Simulation summary

## Al1 N1, pair made of a native N interstitial and an Y substitutional on Al, charge +1, spin 1, about C1 symmetry, nucleus: Al with 4 N at 1.81 to 1.86 Å, 1.81 Å from the atom with the most spin
HSE results
quadrupole coupling eQVzz/h of ²⁷Al: 12.2 MHz
field-gradient asymmetry η: 0.30
net spin on the atom (in its Voronoi cell): 0.031 electrons
net s spin on the atom (in its PAW sphere): 0.002 electrons
net p spin on the atom (in its PAW sphere): 0.010 electrons
net d spin on the atom (in its PAW sphere): 0.013 electrons

## α-Al2O3 (R-3c), pair made of a Zr substitutional on Al and a C substitutional on O, charge 0, spin 1/2, about C1 symmetry, nucleus: Al with 5 O at 1.83 to 2.07 Å and 1 C at 1.94 Å, 1.94 Å from the atom with the most spin
r2SCAN on HSE06 geometries results
quadrupole coupling eQVzz/h of ²⁷Al: -11.6 MHz
net spin on the atom (in its Voronoi cell): 0.005 electrons

## HfSiO4 (I41/amd), Al on Si's site next to B on Si's site, charge -1, spin 1/2, about Cs symmetry, nucleus: Al with 4 O at 1.72 to 1.73 Å, part of the defect, 3.2 Å from the atom with the most spin
r2SCAN on HSE06 geometries results
quadrupole coupling eQVzz/h of ²⁷Al: -8.93 MHz
net spin on the atom (in its Voronoi cell): -0.001 electrons